Formula & Space group & Case & Functional & Remark & Result \\
\hline
zinc-blende SiGe & F-43m & interstitial Co, an ordered alloy, charge 0, spin 3/2, about Td symmetry, nucleus: Ge with 4 Si at 2.40 to 2.41 Å, 4.86 Å from the atom with the most spin, mean of 4 alike & HSE & the isotropic part lacks core polarization & ⁷³Ge hyperfine principal value A$_1$ (ordered by increasing magnitude) -9.71 MHz; ⁷³Ge principal hyperfine coupling constant of intermediate magnitude -9.71 MHz; principal ⁷³Ge HFCC of greatest magnitude -10.2 MHz \\
h-boron nitride & No. 194 & $\mathrm{V_{B}}$ defect, at the measured lattice, charge 0, spin 1/2, about C2v symmetry, nucleus: N with 2 B at 1.41 Å, 2.76 Å from the atom with the most spin & DD-PBE0 on HSE06 geometries & may be spin-contaminated & isotropic ¹⁴N hfcc -62.3 MHz; dipolar hyperfine coupling T of ¹⁴N (A∥ = A$_{iso}$ + 2T) -36.3 MHz; ¹⁴N nuclear quadrupole coupling constant 5.48 MHz; Voronoi spin population of the atom -0.755 electrons \\
indium gallium oxide (amorphous, 2 In per 1 Ga) & - & O atom (neighbours In at 2.08 Å (which has 6 O), In at 2.11 Å (6 O), In at 2.14 Å (5 O), In at 2.32 Å (6 O)), defect-free, melt-quenched sample 2, broadened by 1 eV, energy scale aligned to the experimental peak of ZnO & LAK with a full core hole on r²SCAN geometries & not checked against measurements; a learned potential made the glass & O K-edge absorption intensity at the top of peak 1 of 3 (as a cross section) 0.99 Mb; σ$_{abs}$ at O K-edge peak 2 of 3 0.74 Mb; O K-edge absorption cross section at the 3rd of 3 peaks 0.82 Mb \\
gaseous RhH(chd) & - & name: (1,3-cyclohexadiene)hydridorhodium & binary-encounter-Bethe (BEB) theory on G0W0 levels//ωB97X-D3(BJ) & not checked against measurements & maximum total electron-impact ionization cross section 24.0 Å²; electron energy E$_{max}$ at peak ionization cross section 71 eV \\
β-Si$_3$N$_4$(0001) surface with 6.0 NH$_2$ and 6.0 NH groups per nm² & - & etch step (*N)2(*NH)SiF + HF(g) + H2O(g) → (*N)(*NH)SiF2 + *NH + H2O(g) (HF breaking the Si-N back bond (to *N), with H2O as the proton's relay), surface unit cell of 1.50 nm² & r²SCAN+rVV10 & this method missed its lab check on barriers; a barrierless path may exist; a higher saddle may lie on the way; the saddle covers only a later part of the step & intrinsic activation energy (relative to the adsorbed reactant) 1.30 eV; E$_{TS}$ − E$_{separated}$ reactants -0.13 eV \\
reaction Rh(EtCp)(cod)* + O* → Rh(cyclo[CH2CH2CHCHCH2CHCHCH])(EtCp)* + OH* on Rh(100) & - & cod: 1,5-cyclooctadiene & rev-vdW-DF2 & this method puts whole depositions too far uphill; an adsorbed state has a lower form, perhaps behind a barrier; a bond is so stretched that an adsorbate may be little more than its pieces & energy change of the surface reaction, each species adsorbed on its own -2.02 eV \\
zirconium(IV) carbide & No. 225 & vacancy-mediated migration of Li, on the Zr sublattice, in a pair with one Zr vacancy & r²SCAN & not checked against measurements; activation energies built on it missed their lab check & activation energy for migration in three dimensions 4.78 eV; highest saddle-point energy for solute jumps, relative to the most stable solute–vacancy pair 4.14 eV \\
gallium zinc oxide (amorphous, 1 Ga per 5 Zn) & - & O atom (bonded to 1 Ga and 2 Zn; 3.60 Å from the defect) at interstitial H (charge -1; as H on metal; nearest metals Zn at 1.7 Å, Zn at 1.7 Å, Zn at 2.2 Å, Zn at 2.8 Å and Zn at 3.4 Å) & r²SCAN & such values missed their lab check; a learned potential made the glass; usually not the lowest form at this charge & C_Q(¹⁷O) -4.68 MHz; electric-field-gradient (EFG) asymmetry η 0.78 \\
2H-MoS$_2$ (P63/mmc) with a substitutional Sb_S density of 3.7×10²⁰ cm⁻³ (1% of the S sublattice) & - & layered crystal in bulk form, neutral dopant superlattice, r2SCAN+rVV10 cell parameters of the undoped host, SOC excluded & LAK on r²SCAN+rVV10 geometries & the same calculation in HSE06 missed its lab check & m$_{opt}$ (pristine host, rigid-band model, equal hole density) 0.780 mₑ; unscreened plasma energy of the undoped host in the rigid-band approximation at the same hole concentration 0.808 eV \\
gaseous ZnF(OH) & - & name: fluoro(hydroxo)zinc & binary-encounter-Bethe (BEB) theory on Hartree-Fock orbitals with an ωB97M-V threshold & this method missed its lab check & maximum total electron-impact ionization cross section 5.43 Å² \\
N replacing O near the interface of an amorphous HfO$_2$ layer on amorphous InGa$_3$Zn$_2$O$_8$ & - & z = 1.9 Å into a-HfO$_2$ (z = 0 at interface 1), bonding neighbors: 3 Hf, 1 Zn & HISS & one site in one model; one charge is only metastable; includes a wider rearrangement of the stack; the same calculation in HSE06 missed its lab check & defect level (+1/0) above E$_V$ of a-InGa$_3$Zn$_2$O$_8$ 3.82 eV \\
luzonite Ga$_3$AlAs$_4$ & - & $\mathrm{O_{i}}$ defect, ordered phase of the alloy & HSE & a lower state may be missing; a charge may not be stable; this method missed its lab check & highest thermodynamically stable charge state 0.00 e; lowest stable charge state -2 e \\
clean TiN(100) & - & reaction InMe3 → InMe2* + Me* (dissociative adsorption), surface cell area 1.16 nm² & transition-state theory on r²SCAN+rVV10 & this method missed its lab check on barriers; a structure isn't fully relaxed & common logarithm of the rate constant in s⁻¹ for the adsorbed reactant to cross the barrier at 100 °C 4.4; common logarithm of the rate constant in s⁻¹ for the adsorbed reactant to cross the barrier at 200 °C 6.1; common logarithm of the rate constant in s⁻¹ for the adsorbed reactant to cross the barrier at 300 °C 7.3; common logarithm of the rate constant in s⁻¹ for the adsorbed reactant to cross the barrier at 400 °C 8.1 \\
layered hexagonal GaN co-doped with 12.5 cat% Ca and 12.5 cat% Sn, held flat & - & stress-free, Ga$_{36}$Ca$_6$Sn$_6$N$_{48}$ SQS supercell, one configuration & HSE06 on r²SCAN+rVV10 geometries & not checked against measurements & ΔE$_v$ relative to wurtzite (anion alignment) 0.02 eV; ΔCBM vs. wurtzite, anion alignment 0.12 eV \\
ferroelectric orthorhombic hafnium(IV) oxide & - & $\mathrm{C_{O}}$-$\mathrm{C_{O}}$ associate, charge +1, spin 1/2, on the O site with 4 Hf at a mean 2.18 Å and the O site with 4 Hf at a mean 2.18 Å, about C1 symmetry, nucleus: Hf with 6 O at 2.02 to 2.26 Å and 1 C at 2.43 Å, 2.43 Å from the atom with the most spin & r²SCAN on HSE06 geometries & the electron may be partly the host's own & Voronoi spin population of the atom 0.007 electrons \\
gaseous Ru(acac)3 & - & name: tris(acetylacetonato)ruthenium & G0W0@ωB97X-D3(BJ)//ωB97X-D3(BJ) & not checked against measurements & ionization energy of occupied level 1, counted from the highest, degenerate levels grouped 7.2 eV; ionization energy of occupied level 2, counted from the highest, degenerate levels grouped 7.2 eV; ionization energy of occupied level 3, counted from the highest, degenerate levels grouped 7.6 eV; ionization energy of occupied level 4, counted from the highest, degenerate levels grouped 7.6 eV; ionization energy of occupied level 5, counted from the highest, degenerate levels grouped 7.7 eV; ionization energy of occupied level 6, counted from the highest, degenerate levels grouped 8.4 eV \\